| crystal | case | functional | remark | result |
|---|---|---|---|---|
| amorphous organosilicate dielectric (SiCOH) averaging 0.33 methyl groups per silicon atom (simulated as Si$_{30}$C$_{10}$O$_{55}$H$_{30}$) | reaction Si-O + H2 → Si-H + H-O of one molecule with one Si-O bond, one typical bond, r = 1.6 Å, θ(Si–O–Si) = 164°, nearest neighbors of attacked Si: 4 O, of leaving O: 2 Si | PBE0-D3(BJ) on r2SCAN+rVV10 geometries | not checked against measurements; the glass is a bond-switching model | encounter complex energy relative to the infinitely separated molecule and glass -0.07 eV |
| pair of neutral C and I atoms in vacuum | lowest state found, positive when the dipole vector (− to +) points toward I | scalar-relativistic r2SCAN | the basis may hold a barely bound electron too tightly | electric dipole moment at an internuclear distance of 0.15 Å -2.52 D |
| RhCl(CO)$_2$(ads) → Rh(CO)$_2$(ads) + Cl(ads) on Si-terminated RhSi(011) (MnP type, axes b < a < c) | - | harmonic transition-state theory on r2SCAN+rVV10//rev-vdW-DF2 | the same calculation in rev-vdW-DF2 missed its lab check on barriers; it probably has a faster way to split | log10 k$_f$(200 °C) in s⁻¹ 10.7; log10 k$_f$(300 °C) in s⁻¹ 11.1; log10 k$_f$(400 °C) in s⁻¹ 11.4; log10 of the reverse rate constant in s⁻¹ at 300 °C, per site at unit coverages 4.5; reactive sticking coefficient at 300 °C (log10) 0.0 |
| nitrided-SiO$_2$/Si(001) | Si dangling bond (backed by three Si, a centre of the Pb family) near the interface, Si side of interface 1, d = 1.0 Å | HSE | one site in one model | total spin magnetization in charge state -1 0.00 μ_B; shortest bond length of the Si atom, to Si, charge state -1 2.3 Å; IAO-based partial atomic charge on Si at total charge -1 -0.39 e |